DFT results

r²SCAN run on Ru2TiCN2 (space group I4/mmm) finished: cell volume per atom = 9.9 Å3/atom
SCAN run on ScGaN2 (space group R-3m), on the lattice of ScInN2 finished: directional harmonic mean hole mass ⟨1/m_h*⟩⁻¹ = 0.599 m_e
HSE06 run on CaAl2Te4 (space group Cccm) finished: calculated minimum direct band gap = 2.283 eV
GFN1-xTB (tight binding) run on GeSiC2 (space group R3m), +1% uniaxial strain along [0001], other dimensions held finished: E(ε) − E(0) = 1.507 meV/atom, uniaxial normal stress (compression negative) = 3.900 GPa
GFN1-xTB (tight binding) run on Ga2AlAs2P (space group Cm) finished: mixing enthalpy with respect to Cmc21 Ga2AlP3 and Cmc21 Ga2AlAs3 = -20.02 meV/atom
r²SCAN+rVV10 run on Mg3Rh2Cu (space group Cmmm) finished: formation energy from the elements = -0.37 eV atom⁻¹
GGA-PBEsol run on B1 CaTe finished: Voigt–Reuss–Hill shear modulus = 25.63 GPa, E_VRH = 63.55 GPa, elastic tensor component C11 = 94.61 GPa, elastic tensor component C12 = 13.75 GPa, elastic tensor component C44 = 18.73 GPa, largest normal-mode wavenumber at the simulation cell's Brillouin-zone center = 171.4 cm^-1
vdW-DF3-opt2 run on Ni2CuIn (space group P4/mmm) finished: B_0 = 156 GPa
r²SCAN run on Rb2SBr4I2 (space group C2/m) (remark: without LO-TO splitting) finished: highest Γ-point phonon frequency = 287 cm^-1
LDA run on MgLaCu2 (space group P6_3/mmc) finished: electronic density of states near the Fermi level (within about 0.2 eV) = 0.750 states/eV per atom
MACE-MPA-0 (machine-learned potential) run on Cd6STe5 (space group C2/m) finished: formation energy from the elements = -0.33 eV atom⁻¹
AM05 run on 15R-SiC (space group R3m), +1.6% uniaxial strain along [11-20] finished: calculated band gap = 1.67 eV; vs measured: unstrained SiC (15R, R3m): band gap 3.02 eV (0 K, indirect)
WC run on Sc2GeSe (space group R-3m), +1.12% shear strain between [0001] and [1-100] finished: electronic density of states near the Fermi level (within about 0.2 eV) = 0.222 states/eV per atom, average band velocity magnitude at E_F = 5.169 10⁵ m/s
DD-r²SCANH run on Cs4Ca2Te3S (space group Cm), +4.5% shear strain between [001] and [010] finished: calculated minimum direct band gap = 4.202 eV
PBEsol on HSE06 bands + spin-orbit coupling run on TiPtSi (space group F-43m) finished: electron mobility (directional average, 300 K) = 238.6 cm2/V·s, one-third of the trace of the hole mobility tensor at 300 K = 64.92 cm2/V·s
AM05+SOC run on CaHfSb (space group P4/nmm) finished: cell volume per atom = 25.5 Å3/atom
HSE06 run on NaBaHgSb (space group F-43m), on the lattice of NaCaHgSb finished: calculated band gap = 0.97 eV
GFN1-xTB (tight binding) run on W2Mo2S7Se (space group P3m1), -0.75% biaxial strain in the (0001) plane (remark: doubtful: it relaxed to a cell whose proportions differ from the given one's by over 8%) finished: E(ε) − E(0) = 1.286 meV/atom, mean in-plane stress (negative in compression) = -1.601 GPa
PET-MAD-S 1.6 (machine-learned potential) run on CsLiZnF6 (space group P312) finished: elastic tensor component C44 = 11.79 GPa, ν_VRH = 0.305, v_L (polycrystal) = 3.178 km s⁻¹, transverse acoustic velocity v_T in polycrystalline form = 1.683 km s⁻¹, elastic-constant Debye temperature T_D = 219.7 K
HSE06 run on LiCuTe (space group F-43m) finished: formation energy from the elements = -0.66 eV atom⁻¹
r²SCAN run on Ca3In2Al (space group Cmmm), on the lattice of Ca3In2Sn finished: electronic density of states near the Fermi level (within about 0.2 eV) = 0.430 states/eV per atom, Drude plasma energy ħω_p averaged over directions = 6.061 eV, (ρλ)_avg over directions = 12.92 10⁻¹⁶ Ω m²
r²SCAN run on ZrNbSe4 (space group I-4m2), -1% uniaxial strain along [001] finished: E(ε) − E(0) = 0.418 meV/atom, uniaxial normal stress (compression negative) = -0.654 GPa
HSE06 run on Sc2HfN3 (space group Immm) finished: lowest zone-centre optic mode frequency (negative when imaginary) = 187.8 cm^-1
GGA-PBEsol run on LaPdSi (space group I4_1md), +0.75% uniaxial strain along [110] finished: calculated band gap = 0.00 eV
MACE-MPA-0 (machine-learned potential) run on HfZrIn (space group P4/nmm) finished: elastic tensor component C44 = 15.90 GPa, ν_VRH = 0.367, v_L (polycrystal) = 3.812 km s⁻¹, transverse acoustic velocity v_T in polycrystalline form = 1.746 km s⁻¹, elastic-constant Debye temperature T_D = 205.1 K
HSE06+D3 run on SrOCl (space group C2/m), on the lattice of CaOCl finished: calculated minimum direct band gap = 5.441 eV
r²SCAN run on LiSrRhF6 (space group P312) finished: cell volume per atom = 13.8 Å3/atom
PET-MAD-S 1.6 (machine-learned potential) run on Mg3Cu2In (space group P4/mmm), +1.5% biaxial strain in the (001) plane finished: cell volume per atom = 17.7 Å3/atom
PET-OMat-S (machine-learned potential) run on Pb5SeTe4 (space group C2/m) finished: formation energy from the elements = -0.44 eV atom⁻¹
MACE-MPA-0 (machine-learned potential) run on Al2Zr2O7 (space group Fd-3m) finished: elastic tensor component C11 = 284.7 GPa, elastic tensor component C12 = 57.36 GPa, elastic tensor component C44 = -27.24 GPa
PET-OMat-S (machine-learned potential) run on rhombohedral Bi (space group R-3m), -0.8% biaxial strain in the (11-20) plane finished: lowest zone-centre optic mode frequency (negative when imaginary) = 77.78 cm^-1
r²SCAN run on Sr3Al2As4 (space group C2/c), +1.5% biaxial strain in the (100) plane, other dimensions held finished: E(ε) − E(0) = 4.413 meV/atom, mean in-plane stress (negative in compression) = 1.679 GPa